DFT results

NbScN₂ in P6₃/mmc, no. 194, (112̄0) facet, thickness t = 4.6 Å / r2SCAN+SOC (remark: doubtful: it includes the strain energy of another functional's geometry) / surface energy: 3.02 J/m²